Computed values

Within r2SCAN, Sc8Si3Te4S (R-3m) is found to have a worst-axis resistivity scaling figure of merit ρ_0 × λ of 38.4 ×10⁻¹⁶ Ω m². Within r2SCAN, BaCa2Au6 (Immm) is found to have a R at λ = 450 nm of 48 %, a R at λ = 550 nm of 51 %, a R at λ = 633 nm of 50 % and a R at λ = 650 nm of 48 %. Within r2SCAN, AlAuAg₂ (C2/m) is found to have a L* value of 86, a CIELAB a* of 1, a b* value of 2 and a colour coordinate C* (CIELAB) of 2. AuCu3-type In₃Sc was studied in r2SCAN, where its C11 equals 99.5 GPa, its C12 equals 47.3 GPa and its C44 equals 20.6 GPa. CrRb₃F₆ (Fm3̄m) was studied in r2SCAN+SOC, where its orbital moment per Cr atom (M ∥ a) equals -0.026 μ_B. BiSc₄SbSe₂ (P2/m) was studied in r2SCAN, where its main component V_zz of the EFG tensor at Bi equals -4.07 ×10²¹ V/m², its Bi-site field-gradient asymmetry parameter equals 0.29, its size of the Bi NMR quadrupolar coupling C_Q equals 41.5 MHz, its highest Bi NQR frequency equals 6.87 MHz, its main component V_zz of the EFG tensor at Sb equals -0.68 ×10²¹ V/m² and its Sb-site field-gradient asymmetry parameter equals 0.36. Within r2SCAN, PuSc₃Na₃S₈ (R3̄m) is found to have a size of the Sc NMR quadrupolar coupling C_Q of 3.81 MHz and a highest Sc NQR frequency of 0.816 MHz. BaSe₂ (C2/c) was studied in r2SCAN+rVV10, where its C46 equals 3.8 GPa. Ca₄GeN₄ (P1̄) was studied in r2SCAN, where its avg. Bader vol. (Ca) equals 13.1 Å^3, its avg. Bader vol. (Ge) equals 10.2 Å^3 and its avg. Bader vol. (N) equals 18.5 Å^3. SrSnO3 (R-3) was studied in r2SCAN, where its m_h* (ab plane) equals 2.7 m_e and its m_h* along c equals 3.7 m_e. Within r2SCAN, Ag₃Cu₄ (I4/mmm) is found to have a formation enthalpy of 0.06 eV/atom. CrTa3S6 (P6322) was studied in r2SCAN, where its worst-axis resistivity scaling figure of merit ρ_0 × λ equals 115 ×10⁻¹⁶ Ω m² and its spin polarisation of the current equals 48 %. Within r2SCAN, IrNiCoV (Pmmm) is found to have a density of states at the Fermi level with spin-orbit coupling of 0.46 per eV per atom and a cohesive energy per atom with spin-orbit coupling (SOC) of 5.35 eV/atom. Within r2SCAN, NiMn₃Sc₂ (C2/m) is found to have a C11 of 136 GPa, a C12 of 42.0 GPa, a C13 of 41.4 GPa, a C22 of 123 GPa, a C23 of 40.3 GPa and a C33 of 181 GPa. Y3CS2 (C2/m) was studied in r2SCAN, where its shear elastic modulus equals 73.9 GPa, its Young's modulus equals 180 GPa, its ν equals 0.21, its crystal density equals 4.81 g/cm³, its B equals 105 GPa and its universal anisotropy index (5G_V/G_R + K_V/K_R − 6) equals 0.30. Within r2SCAN, TlGdC₂O₆ (C2/c) is found to have an avg. Bader vol. (Tl) of 28.3 Å^3, an avg. Bader vol. (Gd) of 14.3 Å^3, an avg. Bader vol. (C) of 3.1 Å^3 and an avg. Bader vol. (O) of 15.0 Å^3. Within r2SCAN+SOC, GaSr₂GeN (P2₁/m) is found to have a spin splitting of the valence band of 0.00 meV, a valence-band spin-splitting constant of 0.00 eV Å, a spin splitting of the conduction band of 0.00 meV and a CB spin-splitting coefficient α of 0.00 eV Å. Ba2CaBi2 (Ibam) was studied in r2SCAN+rVV10 shifted to the HSE06 gap, where its refractive index extrapolated to infinite wavelength equals 2.96, its high-frequency dielectric constant equals 8.76, its index of refraction at 589 nm equals 3.86, its birefringence Δn at long wavelengths equals 0.121, its optical anisotropy Δn (589 nm) equals 0.560 and its direct absorption edge (α = 1 μm⁻¹) equals 1.18 eV. Within r2SCAN+rVV10, AuSn2SeS3 (R-3m) is found to have a Pugh's ratio B/G of 3.09, a longitudinal sound velocity of 3.45 km/s, a v_t of 1.64 km/s, an average sound speed v_avg of 1.85 km/s, a Debye temperature of 188 K and a minimum lattice contribution to the thermal conductivity of 0.44 W/(m·K). Within r2SCAN, simonite (HgTlAs₃S₆) is found to have an electron effective mass of 0.74 m_e. Within r2SCAN, In₅ZnMg₆ (P2/m) (remark: metallic, and in good metals electrons carry most of the heat) is found to have a Pugh's ratio B/G of 2.38, a longitudinal sound velocity of 3.91 km/s, a v_t of 2.03 km/s, an average sound speed v_avg of 2.27 km/s, a Debye temperature of 242 K and a minimum lattice contribution to the thermal conductivity of 0.57 W/(m·K). Within r2SCAN+rVV10, Tm₂SmNa₃Se₆ (C2/m) is found to have a hole effective mass along the a axis of 0.55 m_e, a hole eff. mass (b direction) of 0.55 m_e and an out-of-plane hole effective mass (⊥ ab) of 2.8 m_e. Within r2SCAN, ReNaKH₉ (Pnma) is found to have a size of the Na NMR quadrupolar coupling C_Q of 0.637 MHz, a highest Na NQR frequency of 0.324 MHz, a main component V_zz of the EFG tensor at Re of -3.22 ×10²¹ V/m², a Re-site field-gradient asymmetry parameter of 0.39, a size of the Re NMR quadrupolar coupling C_Q of 151 MHz and a highest Re NQR frequency of 44.0 MHz. Within r2SCAN+U, FeCoF₆ (P1̄) is found to have a net magnetization of 0.12 μ_B/atom. Within r2SCAN+rVV10, RuI₃Cl (Cmcm) is found to have a net magnetization of 0.00 μ_B/atom. Ga₇Zn₃Co₂ (C2/c) was studied in r2SCAN, where its formation enthalpy equals -0.09 eV/atom. Within r2SCAN, BiSnIn₆ (P4/mmm) (remark: elastically unstable) is found to have a crystal density of 7.70 g/cm³. TiCrP (P-62m) was studied in r2SCAN, where its number of electrons in occupied 3d states per Ti atom equals 3.0, its occupied Ti 3d band center relative to the Fermi level equals -2.41 eV, its number of electrons in occupied 3d states per Cr atom equals 5.4, its occupied Cr 3d band center relative to the Fermi level equals -1.85 eV, its number of electrons in occupied 3p states per P atom equals 3.7 and its occupied P 3p band center relative to the Fermi level equals -4.87 eV. NpHBr₆ (C2/m) was studied in HSE06, where its calculated VBM–CBM gap equals 1.71 eV. Within r2SCAN, Ga₄In₃Pd₄ (Immm) is found to have a number of electrons in occupied 4s states per Ga atom of 1.2, an occupied Ga 4s band center relative to the Fermi level of -6.04 eV, a number of electrons in occupied 4p states per Ga atom of 1.9 and an occupied Ga 4p band center relative to the Fermi level of -3.67 eV. Within r2SCAN, AuAg₅ (Amm2) is found to have a plasma frequency of 8.24 eV, a Fermi velocity v_F (rms) of 13.0 ×10⁵ m/s, a ρλ of 9.68 ×10⁻¹⁶ Ω m², a minimum plasma energy ħω_p of 8.05 eV, a max. plasma freq. of 8.44 eV and a ρλ product along the best axis of 8.93 ×10⁻¹⁶ Ω m². Within r2SCAN+rVV10, C₁₁H₈IN₃O (P1̄) is found to have a C11 of 23.1 GPa, a C12 of 9.1 GPa, a C13 of 10.8 GPa, a C22 of 15.2 GPa, a C23 of 10.7 GPa and a C33 of 33.8 GPa.